Compound	Symmetry	Case	Theory	Remark	Result
Sc8C3Se3O	R-3m	neutral N interstitial, 30-atom cell	HSE06	-	density of states within about 0.4 eV of the Fermi level 0.222 states/eV per atom
SnMnNa2O4	P2/m, #10	Al replacing Mn, 1 out of 4	vdW-DF-cx	-	density of states within about 0.4 eV of the Fermi level 0.064 states/eV per atom; spin polarisation near the Fermi level -7.64 %; net spin moment of the cell 14.85 μB; largest spin moment on one atom 4.511 μB
PdMg4Ba	Pmma, #51	neutral Pd vacancy defect, 24-atom host supercell	HSE06	-	density of states within about 0.4 eV of the Fermi level 0.525 states/eV per atom
EuZn	P4/mmm	neutral Eu vacancy, 32-atom cell	r2SCAN	-	density of states within about 0.4 eV of the Fermi level 2.008 states/eV per atom; spin polarisation near the Fermi level 1.95 %; net spin moment of the cell 6.993 μB; largest spin moment on one atom 6.923 μB
SnAgMn2Se4	I-42m, #121	neutral Mn vacancy defect, 32-atom host supercell	r2SCAN	-	density of states within about 0.4 eV of the Fermi level 0.277 states/eV per atom; spin polarisation near the Fermi level -20.16 %; net spin moment of the cell 3.256 μB; largest spin moment on one atom 4.286 μB
AlInLa14	P4/mmm, #123	neutral interstitial In, 32-atom host supercell	BEEF-vdW	-	density of states within about 0.4 eV of the Fermi level 1.449 states/eV per atom
Ba4MgIn	P4/mmm	-	PBEsol	-	density of states within about 0.4 eV of the Fermi level 1.054 states/eV per atom
In2PSb	P3m1, #156	-	HSEsol	-	density of states within about 0.4 eV of the Fermi level 0.039 states/eV per atom
Ti5Zr3N8	R-3m, #166	C replacing N (site 3 of 4), 12.5% C substitution	r2SCAN	-	density of states within about 0.4 eV of the Fermi level 0.361 states/eV per atom
CaNi2	P63/mmc	neutral C interstitial, 36-atom cell	LDA	doubtful: the average over energy may be far from the value at the Fermi level itself, and can even change the other way	density of states within about 0.4 eV of the Fermi level 0.857 states/eV per atom
ZnAuY2	P4/mmm, #123	neutral Y-on-Zn antisite, 32-atom host supercell	r2SCAN	-	density of states within about 0.4 eV of the Fermi level 0.775 states/eV per atom
Mo3Ta2C2N3	P3m1, #156	Cr replacing Mo (site 1 of 3), 1 out of 12	MS-B86bl	-	density of states within about 0.4 eV of the Fermi level 0.241 states/eV per atom